Computed values

Formula; Space group; Case; Functional; Result
CoRh(010) slab; Amm2; thickness t = 5.5 Å; GGA-PBEsol; "mean distance to the nearest neighbour 2.450 Å; distance between the film's outermost nuclei 3.737 Å; shortest distance between two atoms 2.375 Å"
WMoSi4; Cmmm; (100) surface, 11.2 Å film; DFT-LDA; "mean distance to the nearest neighbour 2.524 Å; distance between the film's outermost nuclei 9.028 Å; shortest distance between two atoms 2.484 Å"
Al5As3InP3(010) slab; Cm; thickness t = 12.0 Å; GGA-PBEsol; "mean distance to the nearest neighbour 2.393 Å; distance between the film's outermost nuclei 10.97 Å; shortest distance between two atoms 2.340 Å"
argentous oxide (Ag2O); -; film, in (111) orientation,, thickness ≈ 8 Å, S substituted for the outermost O; DFT-LDA; "mean distance to the nearest neighbour 2.069 Å; height between the outermost atoms 7.954 Å; distance from a replaced site to the nearest atom of the rest of the film 2.271 Å"